Sr2SnSe4 in Ama2 / r2SCAN+rVV10 / shear modulus: 17 GPa / Young's modulus: 43 GPa
PdGeS in No. 29 / r²SCAN / shear modulus: 63 GPa / Young's modulus: 161 GPa
Y₃SiS₂ in No. 71 / r²SCAN / shear modulus: 58 GPa / Young's modulus: 142 GPa
Ta₅Rh in No. 12 / r2SCAN+rVV10 / shear modulus: 90 GPa / Young's modulus: 238 GPa